When a Ga_Zr-Nb_Zr pair in monoclinic zirconia (charge +1, spin 1/2, about C1 symmetry, nucleus: Zr with 7 O at 2.04 to 2.31 Å, 2.31 Å from the atom with the most spin) is calculated with hybrid DFT (HSE06) (remark: a lower, rearranged state exists; the isotropic part is numerically unsure by about 3 MHz; the isotropic part lacks core polarization), the principal ⁹¹Zr hyperfine value (smallest in size) is 8.34 MHz, the principal ⁹¹Zr hyperfine value (middle in size) is 8.87 MHz and the principal ⁹¹Zr hyperfine value (largest in size) is 10.4 MHz.

We ran hybrid DFT (HSE06) on N on O's site next to Sc on Hf's site in HfZrO4 in Pc (polar orthorhombic phase, Hf and Zr in alternate (001) planes, charge +3, spin 1/2, on the O site with 2 Hf and 1 Zr at a mean 2.11 Å, about C1 symmetry, nucleus: Zr with 7 O at 2.09 to 2.31 Å, 3.06 Å from the atom with the most spin) (remark: the isotropic part is numerically unsure by about 3 MHz; the isotropic part lacks core polarization) and found that its principal ⁹¹Zr hyperfine value (smallest in size) is -15.6 MHz, its principal ⁹¹Zr hyperfine value (middle in size) is -15.7 MHz and its principal ⁹¹Zr hyperfine value (largest in size) is -25.8 MHz.

We ran hybrid DFT (HSE06) on a Ti_Hf-Zr_Hf pair in monoclinic hafnium oxide in No. 14 (charge +1, spin 1/2, about C1 symmetry, nucleus: Zr with 7 O at 2.03 to 2.24 Å, part of the defect, 2.24 Å from the atom with the most spin) (remark: hardly checked against measurements for such a metal; the isotropic part is numerically unsure by about 3 MHz; the isotropic part lacks core polarization) and found that its principal ⁹¹Zr hyperfine value (smallest in size) is 7.29 MHz, its principal ⁹¹Zr hyperfine value (middle in size) is 7.85 MHz and its principal ⁹¹Zr hyperfine value (largest in size) is 9.03 MHz.